{"formula": "Hg₄SeTe₄Zn", "sg": "I-4, #82", "xc": "Stillinger-Weber (force field)", "lowest q = 0 optical phonon frequency ν_opt (minus sign if imaginary) [cm^-1]": 53.00}
{"formula": "HfN₂Sn", "sg": "Ima2, #46", "xc": "PET-OMAD-S (machine-learned potential)", "lowest q = 0 optical phonon frequency ν_opt (minus sign if imaginary) [cm^-1]": 60.93}